Calculations on CaSnO2H2S2 (P-3m1) with HSE06 (remark: or more) yield a HSE06 electron effective mass along the heaviest direction of 50 mₑ and a smallest HSE06 direct gap between the first and second conduction bands near the band edge of 3 eV.